DFT results

- monoclinic Zn4SSe3 [Cm], (0 1 0) slab, slab thickness = 3.9 Å: r2SCAN surface energy 0.36 J/m^2
- L12 CrPt3 [Pm-3m], Bi_Pt, on 1 of 24 sublattice sites: r2SCAN a-axis length 3.924 angstrom, avg. dopant–NN distance (12 neighbors) 2.835 angstrom, relative change in volume per atom 2.323 %